Simulation summary

crystal & case & functional & remark & change in the ideal tensile strength from the perfect crystal's (that being pulled the same way in its smallest cell) [%] \\
\hline
the Σ3 (111)[1-10] symmetric tilt grain boundary in CsCl-type NiAl & pulled along its normal at 0 K with the lateral lattice held, 32-site bicrystal 4.0 Å across at its narrowest with boundaries 14 Å apart & DFT (PBEsol) & not checked against measurements & -11.6 \\
Σ11 (113)[1-10] symmetric tilt grain boundary in fcc Ir & pulled along its normal at 0 K with the lateral lattice held, 22-site bicrystal 2.7 Å across at its narrowest with boundaries 13 Å apart & DFT (PBEsol) & not checked against measurements & -25.4 \\
Σ11 (113)[1-10] symmetric tilt grain boundary in fcc Cu & pulled along its normal at 0 K with the lateral lattice held, 22-site bicrystal 2.5 Å across at its narrowest with boundaries 12 Å apart & RPBE & not checked against measurements; too small to tell from the scatter between runs & -3.0 \\
the Σ3 (112)[1-10] symmetric tilt grain boundary in bcc Mo & pulled along its normal at 0 K with the lateral lattice held, 20-site bicrystal 2.7 Å across at its narrowest with boundaries 13 Å apart & r2SCAN meta-GGA & not checked against measurements; too small to tell from the scatter between runs & -8.4 \\